Computed values

When the reaction In-O + H2 → In-H + H-O of one molecule with one In-O bond in amorphous InGaZnO4 (at one 2.26 Å bond picked as typical, with the attacked In bonded to 6 O, and the leaving O to 2 Zn and 2 In at angles of 90°, 99° and 132° to the bond, in the product) is calculated with r2SCAN+rVV10 (remark: a learned potential made the glass; other bonds change too; reducing the cations instead may be far more favourable), the distance between the attacked In and the leaving O is 3.15 Å, the In(attacked)–H(attacking, from the molecule) distance is 1.79 Å, the H···H distance (attacking atom of the molecule to transferred atom) is 3.13 Å and the distance of the transferred hydrogen atom from the leaving oxygen atom is 0.99 Å.